Formula & Symmetry & System & Theory & Remark & Result \\
\hline
CH₃OH* → CH₃* + OH* step on acac-precovered Ru(0001) (2.5 acac nm⁻²) & - & 1.59 nm² cell, acac: acetylacetonate & r2SCAN+rVV10//rev-vdW-DF2 & the same calculation in rev-vdW-DF2 missed its lab check on clean surfaces' barriers; the barrier may be too high, as the path starts above the reactants' lowest state; the barrier may be too low, as DFT didn't follow the whole path & barrier height from the adsorbed reactant to the transition state 1.60 eV; reverse activation barrier from the separately adsorbed products 2.86 eV; transition-state level on the energy profile, with the gas-phase reactant as zero 0.60 eV \\
reaction AlH3(N(CH3)3)* → AlH2(N(CH3)3)* + H* on Al/Ir-terminated IrAl(110) precovered with 2.9 PF3 per nm² & - & slab area 1.02 × 10⁻¹⁴ cm² per cell & RPBE//rev-vdW-DF2 & a bond is so stretched that an adsorbate may be little more than its pieces; it may split as it lands & barrier height from the adsorbed reactant to the transition state 0.27 eV \\
gaseous GaCpMe & - & name: (cyclopentadienyl)(methyl)gallium & binary-encounter-Bethe (BEB) theory on Hartree-Fock orbitals with an ωB97M-V threshold & this method missed its lab check & peak total electron-impact ionisation cross-section 17.3 Å² \\
wurtzite GaN & P63mc & Fe on Ga's site next to S on N's site, charge 0, spin 2, about Cs symmetry, nucleus: Ga with 4 N at 1.92 to 1.97 Å, 2.88 Å from the atom with the most spin, mean of 2 alike & r2SCAN on HSE06 geometries & - & ⁶⁹Ga quadrupole coupling constant 4.74 MHz; net unpaired spin inside the atomic Voronoi polyhedron 0.004 electrons \\
bare (110)-oriented Mo & - & band of the bend of CH bonded to two C and two Mo (mixed with the C-C stretch of CH bonded to two C and two Mo; C-C stretch of CH bonded to two C and Mo; the 2nd highest in wavenumber of 7 such; one mode per cell) at the reacting site before the step C5H5* + H* → CpH (earlier: CpH dissociates at a bond to H), computational cell 1.1 nm² in area & r2SCAN+rVV10 & such values missed their lab check in r2SCAN+rVV10 & harm. freq. 1289 cm⁻¹ \\
zinc-blende-type BeO alloyed with Zn at a cation fraction of 16.7% & - & zero pressure, one Be₄₀Zn₈O₄₈ SQS & r2SCAN+rVV10 & - & average effective coordination number of Be 4.0; mean bond length around Be 1.659 Å; average effective coordination number of Zn 4.0; mean bond length around Zn 1.908 Å; average effective coordination number of O 3.7; mean bond length around O 1.673 Å \\
(001)Si/SiO₂ structure (model no. 4) & - & O atom (bonded to 2 Si at 1.61 to 1.62 Å with an angle of 138°; 2.0 Å from the defect's centre; 3.5 Å into the amorphous SiO2 from the interface) at a Si dangling bond (backed by three O) with added F (charge 0; 2.6 Å into the amorphous SiO2 from the interface) in a stack & r2SCAN ΔSCF on HSE06 geometries & atoms' shifts narrowly missed their lab check; one small model of the interface & core-level shift (CLS) of O 1s from its mean binding energy inside the pristine (defect-free) amorphous SiO₂ -0.05 eV \\
amorphous indium zinc oxide with an atomic In:Zn ratio of 1:2 & - & Zn atom (bonded to 4 O; 3.97 Å from the defect) at an O vacancy (charge 0; the missing O was bonded to 2 In and 2 Zn; nearest metals Zn at 1.5 Å, Zn at 1.6 Å, In at 2.3 Å, In at 2.6 Å and Zn at 2.9 Å) & LAK on r2SCAN geometries & such values missed their lab check; a learned potential made the glass & C_Q(⁶⁷Zn) 23.7 MHz \\
one Fe atom on free-standing monolayer 1H-WSe2 with O in place of one Se of the upper face & - & - & RPBE on r2SCAN+rVV10 geometries & the same calculation in r2SCAN+rVV10 missed its lab check & E_sheet + E_free atom − E_sheet+atom at the most stable site 0.81 eV; energy at the penetration transition state, referenced to the free atom 0.53 eV; energy relative to an adatom on the pristine sheet at its deepest site 0.02 eV; ΔE_TS for passing through the sheet (ref. adatom on pristine sheet) 1.36 eV \\
cubic boron nitride & F4̄3m, no. 216 & primary N recoil, PKA coordinated by 4 B, 184-atom supercell, 0 K, recoil direction [-0.2 -1 -0.57], 29° from the direction to a bonded neighbor, impact parameter 0.8 Å with the B atom 1.4 Å ahead & r2SCAN molecular dynamics & not checked against measurements; from the kinematics of one head-on collision with a free atom & threshold H ion energy for any lasting displacement damage 137 eV; threshold He ion energy for any lasting displacement damage 49.5 eV; threshold B ion energy for any lasting displacement damage 34.8 eV; threshold F ion energy for any lasting displacement damage 35.0 eV; threshold Ar ion energy for any lasting displacement damage 44.5 eV; threshold As ion energy for any lasting displacement damage 64.4 eV \\
anatase titania & - & Mg_Ti-N_O, spin-1/2 center with charge 0, near-Cs symmetry & HSE06 & - & summed spin population Σρ(Mg) 0.00 electrons; summed spin population Σρ(N) 0.68 electrons; summed spin population Σρ(O) 0.35 electrons; summed spin population Σρ(Ti) -0.02 electrons \\
In-Ga-Zn oxide (amorphous, 1:3:2 metal atomic ratio) & - & O atom (bonded to 3 Ga; 3.88 Å from the defect) at interstitial H (charge +1; as a hydroxyl; nearest metals Zn at 2.3 Å, Ga at 2.3 Å, Zn at 2.8 Å, Ga at 2.9 Å and Ga at 3.0 Å) & r2SCAN & not checked against measurements; a learned potential made the glass; includes a lasting rearrangement of the glass; without the cell's charged background, about 0.2 eV higher per unit of positive charge; with the core hole its sign may differ & O 1s binding energy shift in the initial-state approximation, relative to the O mean in the pristine film -0.13 eV; O 1s binding energy shift in the initial-state approximation, relative to the same atom without the defect 0.05 eV \\
one H2 molecule on free-standing graphene with a four-atom hole (one C and its three neighbours) & - & - & rev-vdW-DF2 on r2SCAN+rVV10 geometries & r2SCAN+rVV10 missed its lab check on the few such cases measured & physisorption energy E_phys (negative if exothermic) -0.056 eV \\
gas-phase reaction In(SiH3)Cl2 → In(SiH3)Cl + Cl & - & - & a collision-limit estimate on ωB97M-V//PBE0-D3(BJ) & not checked against measurements & log₁₀ of the upper-bound high-pressure-limit rate coefficient in s⁻¹ at 200 °C -25.5; log₁₀ of the upper-bound high-pressure-limit rate coefficient in s⁻¹ at 300 °C -18.1; log₁₀ of the upper-bound high-pressure-limit rate coefficient in s⁻¹ at 400 °C -12.8 \\
gaseous SiF3(NMe2) & - & name: (dimethylamino)trifluorosilane & binary-encounter-Bethe (BEB) theory on Hartree-Fock orbitals with an ωB97M-V threshold & this method missed its lab check & peak total electron-impact ionisation cross-section 11.8 Å² \\
cubic aluminium arsenide & F4̄3m, no. 216 & tensile axis ∥ [211], all other σ_ij = 0 & r2SCAN & - & d(Al–As) of the most stretched bond at tensile strain ε = 0% 2.457 Å; d(Al–As) of the most stretched bond at tensile strain ε = 1% 2.468 Å; d(Al–As) of the most stretched bond at tensile strain ε = 2.5% 2.485 Å; d(Al–As) of the most stretched bond at tensile strain ε = 5% 2.517 Å; d(Al–As) of the most stretched bond at tensile strain ε = 7.5% 2.553 Å; d(Al–As) of the most stretched bond at tensile strain ε = 10% 2.595 Å \\
glassy In₂O₃ & - & O atom (neighbours In at 2.09 Å (which has 6 O), In at 2.16 Å (5 O), In at 2.19 Å (5 O), In at 2.26 Å (6 O)), non-defective cell, melt-quench realization 7 & HSE06 ΔSCF on r2SCAN geometries & not checked against measurements; a learned potential made the glass & O 1s BE shift vs. mean O BE of the defect-free film 0.27 eV \\
reaction Si₂Cl₆* → 2 SiCl₃* on Si-terminated CoSi₂(111) precovered with 1.8 PF₃ per nm² & - & slab area 1.12 × 10⁻¹⁴ cm² per cell & harmonic transition-state theory on optB88-vdW//rev-vdW-DF2 & the same calculation in rev-vdW-DF2 missed its lab check on clean surfaces' barriers; a lower path, on which other bonds change too, may exist; only an estimate, as no saddle converged; may be too fast, as any rise to the separated fragments isn't counted & 200 °C forward rate constant, log10(k/s⁻¹) -9.9; 300 °C forward rate constant, log10(k/s⁻¹) -6.0; 400 °C forward rate constant, log10(k/s⁻¹) -3.3; log10 of the probability of reaction per impinging gas molecule at 300 °C, provided the layer does not block it -16.1 \\
acetic acid molecule adsorbed on the bare (100) surface of TaC & - & molecular adsorption, coverage 0.78 nm⁻² & r2SCAN+rVV10 & - & shortest bond length between an O atom of the adsorbate and an Ta atom of the surface 2.04 Å; shortest bond length between adsorbate C and surface C 1.55 Å; largest Δd(C-O) on adsorption 0.207 Å; largest change in C–C bond distance upon adsorption 0.016 Å; largest Δd(C-H) on adsorption 0.010 Å \\
bare (111)-oriented Rh & - & band of the scissor of NH2 bonded to two Rh (2 modes per cell) at the reacting site after the step N2H4 → NH2* + NH2* (N2H4 dissociates at its N-N bond), computational cell 1.0 nm² in area & rev-vdW-DF2 & such values missed their lab check in r2SCAN+rVV10; the product may have lower forms & intensity-weighted ⟨ν̃_harm⟩ 1475 cm⁻¹ \\
gaseous Zn(OiPr) & - & name: isopropoxozinc & binary-encounter-Bethe (BEB) theory on Hartree-Fock orbitals with an ωB97M-V threshold & this method missed its lab check & peak total electron-impact ionisation cross-section 12.3 Å² \\
α-cristobalite SiO₂(101) with a single-silanol density of 4.9 nm⁻² & - & band of the O-H stretch of weakly hydrogen-bonded OH bonded to Si (the higher in wavenumber of 2 such; one mode per cell) at the reacting site after the step O-SiMe3* + ZnEt2 → O-ZnEt* + SiMe3Et (earlier: SiMe3(NMe2) binds at O-H and loses NMe2 as HNMe2), computational cell 1.6 nm² in area & r2SCAN+rVV10 & the product may have lower forms & mean bond distance of the stretching bonds 0.964 Å; Cartesian spring constant between the bonded atoms along the internuclear axis 48.0 eV/Å²; length of the H···C hydrogen bond 2.30 Å \\
a Si vacancy near the interface of SiO2 on 4H-SiC(1-100) & - & 2.8 Å into the 4H-SiC from interface 1, at a site bonded to 4 C & HSE06 & one site in one model; this method missed its lab check & C1̄3 isotropic hyperfine constant (A_iso) on the maximum-spin atom, charge state -1 43.8 MHz \\
bare Ta(110) & - & ordered monolayer of the carboxylic acid C12H22O2 (R-COOH → RCOO* + ½ H2, R = undec-10-enyl) & BEEF-vdW on rev-vdW-DF2 geometries & not checked against measurements; a small difference, which magnifies errors; at one density or more, a carboxylate has bent over, and binds through its carbon too & differential reaction energy per molecule from 3.72 to 4.35 molecules/nm² (negative = favorable) -3.0 eV; differential reaction energy per molecule from 4.35 to 5.21 molecules/nm² (negative = favorable) -1.2 eV \\
HfN & Fm-3m & Cr migration by the vacancy mechanism, on Hf's site, paired with a vacancy of Hf, rich limits set by the pure elements or spontaneous vacancies, ignoring other compounds & optB86b-vdW on r2SCAN geometries & the same calculation in r2SCAN missed its lab check; diffusion in real samples may be far faster & E_a for diffusion, equilibrium c_v, Hf-rich 4.84 eV; E_a for diffusion, equilibrium c_v, N-rich 3.18 eV \\
reactant adduct in the vapor-phase protolysis step Ta(CH₃O)₃F₂ + CH₃OH → Ta(CH₃O)₄F + HF & - & spin multiplicity 1 & ωB97X-D3(BJ) & - & S − ΣS(free reactants) at 298 K, 1 bar -166.4 J/(mol K); net Hirshfeld charge on the first reactant moiety -0.21 e \\
layered hexagonal (held flat) ZnO with Y on 4.17% of the cation sites and compensating vacancies on 2.08% of the cation sites & - & stress-free, one quasi-random Zn45Y2O48 cell & PBEsol & not checked against measurements & relative energy with respect to the wurtzite phase 123.3 meV per formula unit \\
aqueous oxidation of the SiH₂-Si back bond at an edge site of an H-capped Si10 cluster modelling silicon (100), by H₂O₂ with F⁻ & - & +3 explicit H2O, [preassociated etchant] = 1 M, stepwise oxidation & LC-ωPBE-D3(BJ)/SMD//B3LYP-D4 & this method missed its lab check; the change with temperature is unreliable & log10(k_Eyring/s⁻¹) per bond at 80 °C with 1 mol/L pre-associated etchant -7.0 \\
the gas-phase dissociative electron attachment e⁻ + TeCl(OtBu) → Te(OtBu)⁻ + Cl & - & - & B2GP-PLYP-D3(BJ)//ωB97X-D3(BJ) & not checked against measurements & thermochemical onset at 0 K 0.91 eV \\
H-covered AlN(0001̄) & - & reaction CH3(g) + H* → CH4(g) (abstraction by a radical) at a surface N atom, one top atom in four left bare, the rest capped with H, 1.00 nm² cell & HSE06-D3(BJ)//r2SCAN+rVV10 & not checked against measurements & reactant E_ad (negative for exothermic adsorption) -0.26 eV; E(separated products) − E(separated reactants) 0.10 eV; energy change on going from infinitely separated reactants to surface-bound products, before any desorb -0.12 eV; desorption energy E_des of the gaseous product 0.22 eV \\
tetragonal diplatinum silicide & I4/mmm, no. 139 & freestanding 0.66 nm thick membrane with (101) surface orientation, made, [010] transport at 300 K, 6 atomic layers, two Pt-terminated surfaces with an as-cut outer Pt–Si interlayer distance of 0.82 Å & PBEsol on rescaled r2SCAN geometries & not checked against measurements & ballistic conductance divided by width (G_b/W) 4.20 G₀/nm; area-normalized ballistic conductance 0.497 ×10¹⁵ S/m²; ballistic conductance per unit area relative to bulk 0.993; electrical conductivity normalized to the bulk value for the same constant relaxation time 0.920 \\
one Ge atom filling a single Ti vacancy 0.8 Å beneath the Si/Ti-terminated (210) facet of TiSi & - & axes b < c < a & BEEF-vdW on rescaled rev-vdW-DF2 geometries & the same calculation in rev-vdW-DF2 missed its lab check on pure metals & E_sub (Ge replacing Ti, solid Ge and Ti as references) 2.76 eV; E_segr from a like site at 5.1 Å depth to this site (negative if exothermic) -1.40 eV \\